crystal; space group; method; volume per atom [Å³ per atom]
Ba₂NpO₅Rb; Immm; r²SCAN; 19.8
CaGe₂IrPt; P4/nmm; r²SCAN; 18.3
Al₃HfNi; Pnma; r²SCAN; 15.6
Al₅Mg₂Rh₃; C2/c; r²SCAN; 15.4
BaPdIn; Pbcm; r²SCAN; 27.9
CrW₄; I4/m; r²SCAN; 15.1
CaCl₆NaRh; P-31c; r²SCAN+rVV10; 24.1
C₃Nb₂Ta₄Zn₃; C2/c; r²SCAN; 14.3
Ba₃Bi₄Sc₂; C2/m; r²SCAN+rVV10; 38.8
CoLa₅Zn₂; Pbam; r²SCAN; 28.8
La2Cu5Ga; Cmcm; r²SCAN; 18.7
GaHf₂Pd₉; P4/mmm; r²SCAN; 15.4
NiRh₄Zn₅; P4/mmm; r²SCAN; 13.0
AgGa₄; Cmcm; r²SCAN; 18.7
MgNiPt₂; I4/mmm; r²SCAN; 14.2
Ga₃N₃Ta₄Y₂; C2/c; r²SCAN; 15.1